GdCo4B4 (space group P42/nmc) was studied in r2SCAN, where its electrons per atom (filled shells, B 2p) equals 2.6 and its band centre from the Fermi level (filled shells, B 2p) equals -4.51 eV.
Within r2SCAN, ScZr2Rh9 (space group P4/mmm) is found to have an absorption of a small sphere in water (400 to 700 nm) of 13 μm²/μm³ and an absorption of a small sphere in water (700 to 1350 nm) of 2.8 μm²/μm³.
Within r2SCAN, La2IrPt3Ga4 (space group P-4m2) is found to have a volume of 19.3 Å³ per atom.
BaRuPF (space group P4/nmm) was studied in HSE06, where its calculated band gap equals 0.00 eV.
Within r2SCAN, SrIn4Sn4 (space group P42/nmc) is found to have an electrons per atom (filled shells, In 5s) of 1.2, a band centre from the Fermi level (filled shells, In 5s) of -5.39 eV, an electrons per atom (filled shells, In 5p) of 2.0, a band centre from the Fermi level (filled shells, In 5p) of -3.54 eV, an electrons per atom (filled shells, Sn 5s) of 1.6 and a band centre from the Fermi level (filled shells, Sn 5s) of -6.37 eV.
C16H14N2O10 (space group P-1) was studied in r2SCAN + spin-orbit coupling, where its r2SCAN gap with the coupling equals 2.22 eV.
Within r2SCAN+rVV10, KPu2Br5 (space group Immm) is found to have a formation energy of -1.84 eV per atom.
Ce2(CN2)N2 (space group P-3m1) was studied in r2SCAN, where its electrons per atom (filled shells, Ce 5d) equals 1.8, its band centre from the valence band top (filled shells, Ce 5d) equals -3.29 eV, its electrons per atom (filled shells, Ce 4f) equals 0.9, its band centre from the valence band top (filled shells, Ce 4f) equals -1.27 eV, its electrons per atom (filled shells, C 2p) equals 1.9 and its band centre from the valence band top (filled shells, C 2p) equals -5.54 eV.